Computed values

We ran r2SCAN on monoclinic Sc4N2Se3 (C2/m, #12) and found that its highest longitudinal-optic (LO) polar mode frequency is 778 cm⁻¹. When trigonal W2HfO8 (P-3m1, #164) is calculated with r2SCAN and r2SCAN+rVV10, the highest longitudinal-optic (LO) polar mode frequency is 1024 cm⁻¹. When cotunnite-type SnCl2 is calculated with r2SCAN and r2SCAN+rVV10, the highest longitudinal-optic (LO) polar mode frequency is 260 cm⁻¹. We ran r2SCAN and r2SCAN+rVV10 on orthorhombic CuCsO (Cmcm, #63) and found that its highest longitudinal-optic (LO) polar mode frequency is 657 cm⁻¹. When half-Heusler TbNiSb (F-43m) is calculated with r2SCAN, the highest longitudinal-optic (LO) polar mode frequency is 186 cm⁻¹. When tetragonal CdCu2SiS4 (I-42m, #121) is calculated with r2SCAN, the highest longitudinal-optic (LO) polar mode frequency is 532 cm⁻¹. When tetragonal CuSrSeF (P4/nmm, #129) is calculated with r2SCAN, the highest longitudinal-optic (LO) polar mode frequency is 381 cm⁻¹. We ran r2SCAN on Zn4B6O12Se (I-43m) and found that its highest longitudinal-optic (LO) polar mode frequency is 1138 cm⁻¹. We ran r2SCAN on MgTiNi2Bi2 (I-42d) and found that its highest longitudinal-optic (LO) polar mode frequency is 258 cm⁻¹. When hexagonal W2Cs3Cl9 (P6_3/mmc, #194) is calculated with r2SCAN+U+rVV10 and HSE06, the highest longitudinal-optic (LO) polar mode frequency is 320 cm⁻¹. When orthorhombic BaTeS3 (Pnma, #62) is calculated with r2SCAN and r2SCAN+rVV10, the highest longitudinal-optic (LO) polar mode frequency is 371 cm⁻¹. When tetragonal AlCuGeS4 (I-4, #82) is calculated with r2SCAN, the highest longitudinal-optic (LO) polar mode frequency is 468 cm⁻¹.